* bare W(110) versus amorphous SiO2 with 4.1 OH per nm², initial uptake of (cyclopentadienyl)tris(dimethylamido)hafnium after the inhibitor acetylacetone (enol) (100 Pa; a full layer wherever it stays), precursor at 10 Pa: transition-state theory on r2SCAN+rVV10 (no better than guessing on published processes) (remark: this method missed its lab check on sticking probabilities; first steps on ideal surfaces, not a film's selectivity; one patch of a glass that a learned potential made; the slab has a lower form; this approach missed its lab check on selectivity; uptake on W(110) may be too low) log10 of the uptake rate on W(110) over that on SiO2 (150 °C) -29.7, log10 of the uptake rate on W(110) over that on SiO2 (250 °C) -26.1, log10 of the uptake rate on W(110) over that on SiO2 (350 °C) -23.7